{"compound": "Y₅Ni₂Bi", "space_group": "I4/mcm", "method": "PBE", "remark": "doubtful: it includes the strain energy of another functional's geometry", "formation energy [eV/atom]": -0.46}
{"compound": "MgHg3S4", "space_group": "Pm", "method": "MACE-MPA-0 (machine-learned potential)", "formation energy [eV/atom]": -0.45}
{"compound": "LaY2LuO6", "space_group": "P3m1", "method": "LAK", "remark": "doubtful: it includes the strain energy of another functional's geometry", "formation energy [eV/atom]": -3.84}
{"compound": "TiCoGe2", "space_group": "Pmn21", "method": "PBEsol", "formation energy [eV/atom]": -0.36}
{"compound": "NbMoSSe₃", "space_group": "P3m1", "method": "rev-vdW-DF2", "formation energy [eV/atom]": -0.84}
{"compound": "Zr3GeO8", "space_group": "Cmmm", "method": "MACE-MPA-0 (machine-learned potential)", "formation energy [eV/atom]": -3.01}
{"compound": "VZr₂N₃", "space_group": "I4/mmm", "method": "PBEsol", "remark": "doubtful: it includes the strain energy of another functional's geometry", "formation energy [eV/atom]": -1.61}
{"compound": "L10 TiGa", "method": "PW91", "formation energy [eV/atom]": -0.46}
{"compound": "half-Heusler MgAuSn", "method": "SCAN", "formation energy [eV/atom]": -0.65}
{"compound": "ZrV₂", "space_group": "I4/mmm", "method": "PET-OMat-S (machine-learned potential)", "formation energy [eV/atom]": 0.09}
{"compound": "WSi2C3", "space_group": "Imm2", "method": "rSCAN", "remark": "doubtful: it includes the strain energy of another functional's geometry", "formation energy [eV/atom]": 0.21}
{"compound": "WMo₂ReS₈", "space_group": "P6̄m2", "method": "revPBE", "remark": "doubtful: it includes the strain energy of another functional's geometry", "formation energy [eV/atom]": -0.59}
{"compound": "ordered ZnS₀.₇₅Se₀.₂₅", "space_group": "P3m1", "method": "PBE", "formation energy [eV/atom]": -0.77}
{"compound": "Pb₂RuNbO₆", "space_group": "I4/m", "method": "LDA", "remark": "doubtful: it includes the strain energy of another functional's geometry", "formation energy [eV/atom]": -1.89}
{"compound": "Hf₂ZrNbSe₈", "space_group": "P3̄m1", "method": "PBE+D3(BJ)", "formation energy [eV/atom]": -1.19}
{"compound": "Ta2Mo2CN3", "space_group": "C2/m", "method": "MACE-MPA-0 (machine-learned potential)", "remark": "doubtful: it relaxed to a cell whose proportions differ from the given one's by over 8%", "formation energy [eV/atom]": -0.54}